Formula & Symmetry & Functional & Result \\
\hline
CrNbOF$_{5}$ & P1 & r²SCAN+rVV10 & net spin moment 0.50 μ_B/atom \\
CsBaAs2P5 & P21/m & HSE06 & theoretical direct gap E$_{g}$^dir 2.22 eV \\